Simulation summary

TiSeHI (R3m) | HSE06+D3 | theoretical minimum direct band gap 2.115 eV
MoPt2-type WPt$_2$ | PET-OMat-S (machine-learned potential) | volume 15.5 Å³/atom
27R-silicon carbide, -1.5% uniaxial strain parallel to [1$\bar{1}$00] | non-SCC DFTB (tight binding) | energy relative to the unstrained structure 3.419 meV atom⁻¹ | uniaxial stress (tension positive) -7.029 GPa
KSeO$_2$H (P2$_1$/m, monoclinic) | DFT-PBEsol (remark: doubtful) | harmonic mean of the directional hole effective masses 2.331 m_0